First-principles data

Q: What does r2SCAN meta-GGA give for In4AuSb (space group R-3m)?
A: The formation energy from the elements is -0.13 eV/atom.